First-principles data

KCu₂Au₃ (P6/mmm, no. 191) was studied in r2SCAN+rVV10, where its volume equals 18.7 Å3/atom. CsZn5GaS7 (Pmn21) was studied in r2SCAN+rVV10, where its Wulff-shape surface energy Σγ_hkl A_hkl/ΣA_hkl equals 0.41 J m-2, its percentage area of the main crystallographic form in the equilibrium habit equals 57 % and its flatness of the equilibrium crystal shape equals 2.19. Within r2SCAN meta-GGA, a (112̄0)-oriented surface of PaMnRu₂ (R3̄m, no. 166) is found to have a γ_surf of 1.44 J m-2. SrSO₄ (strontium sulphate) (Ia3̄d, no. 230) was studied in DFT (PBEsol), where its B0 equals 51 GPa. As measured, SrSO4 (Pnma) has a bulk modulus of 82 GPa. Within r2SCAN meta-GGA, CaY₈Bi₇Te₂₄ (R3m, no. 160) is found to have a volume of 36.4 Å3/atom. Co₂AlSb (I4/mmm, no. 139) was studied in r2SCAN meta-GGA, where its mass density equals 6.57 g/cc, its E_hull (compound itself excluded from the hull) equals 302 meV per atom, its cohesive energy (E_coh) equals 3.91 eV atom⁻¹ and its electronic density of states at the Fermi level N(EF) equals 0.57 per eV per atom. Within QSGW with the vertex, Ba₂HfSiO₆ (Fm3̄m, no. 225) is found to have a vertex-corrected QSGW band gap of 7.21 eV and a vertex-corrected QSGW direct band gap of 7.21 eV. Within r2SCAN meta-GGA, a (0001)-oriented surface of MgPdTeO₆ (P321, no. 150) is found to have a γ_surf of 1.17 J m-2. IrTaO₄ (P2₁/c, no. 14) was studied in HSE06 hybrid DFT, where its calculated direct band gap equals 1.62 eV, its calculated Eg (with SOC) equals 1.45 eV, its mass density equals 10.71 g/cc and its E_hull (compound itself excluded from the hull) equals 54 meV per atom. Within r2SCAN+rVV10, Cd₃S₂BrCl (P2₁3, no. 198) is found to have a ΔEf of -0.90 eV atom⁻¹. Sr₅Cr₂N₆ (C2/c, no. 15) was studied in HSE06 hybrid DFT, where its calculated band-gap energy equals 1.43 eV. Within r2SCAN meta-GGA, Ag2HfO3 (P31m) is found to have a shear elastic modulus of 27 GPa and a tensile modulus of 72 GPa.